crystal	case	theory	result
gaseous Se(vinyl)2	name: divinylselenium	ωB97M-V//ωB97X-D3(BJ)	Se 4p share of the orbital emptied by vertical ionization 68 %; C 2p share of the orbital emptied by vertical ionization 30 %; root-mean-square radius of the orbital emptied by vertical ionization 1.9 Å
gaseous Se(SH)2	name: bis(sulfanyl)selenium	ωB97M-V//ωB97X-D3(BJ)	Se 4p share of the orbital emptied by vertical ionization 85 %; S 3p share of the orbital emptied by vertical ionization 6 %; H 1s share of the orbital emptied by vertical ionization 6 %; root-mean-square radius of the orbital emptied by vertical ionization 1.6 Å
gaseous SeH(tBu)	name: (tert-butyl)hydridoselenium	ωB97M-V//ωB97X-D3(BJ)	Se 4p share of the orbital emptied by vertical ionization 95 %; root-mean-square radius of the orbital emptied by vertical ionization 1.5 Å